Calculated properties

Rh(acac)3* → Rh(acac)2* + acac* on Al-precovered Rh(111) (11.4 Al/nm²) (1.57 nm² cell, acac: acetylacetonate) was studied in optB88-vdW//rev-vdW-DF2 (remark: the same calculation in rev-vdW-DF2 missed its lab check on clean surfaces' barriers; the surface itself rearranges; the layer has a lower arrangement that the search missed; the barrier may be far too high, as the path may not begin at the reactant's lowest pose; the search may have missed a lower arrangement of the layer; the path may rise further; only an estimate, as no saddle converged; further bonds break past the saddle), where its activation energy (Ea) relative to the adsorbed reactant state equals 3.10 eV.

decomposition of surface-bound CF into carbon and F adatoms on Ir(100) was studied in r²SCAN+rVV10//rev-vdW-DF2 (remark: the same calculation in rev-vdW-DF2 missed its lab check), where its activation energy (Ea) relative to the adsorbed reactant state equals 1.40 eV.

Within RPBE//rev-vdW-DF2, the reaction MoH2Cp2* → MoH2(cyclo[CCHCHCHCH])(Cp)* + H* on Mo(110) precovered with 10.3 CO per nm² (1.75 nm² of surface per periodic cell) (remark: an adsorbate's ring lies on the surface, and has nearly left its metal; an adsorbed state may be short-lived; the barrier may be far too high, as the path may not begin at the reactant's lowest pose; the reactant is unbound in this method, so this means little) is found to have an activation energy (Ea) relative to the adsorbed reactant state of 0.79 eV.

Within r²SCAN+rVV10//rev-vdW-DF2, chd* → cyclo[CH2CHCHCHCHCH]* + H* on Ru(0001) with 4.9 C2H5 nm⁻² preadsorbed (1.02 nm² cell, chd: 1,3-cyclohexadiene) (remark: the same calculation in rev-vdW-DF2 missed its lab check on clean surfaces' barriers; the layer has a lower arrangement that the search missed; the layer rearranges into a higher form than its reference, and a lower one may exist; the search may have missed a lower arrangement of the layer) is found to have an activation energy (Ea) relative to the adsorbed reactant state of 0.20 eV and a transition-state energy relative to that on the clean surface, both referenced to the gas phase of 2.00 eV.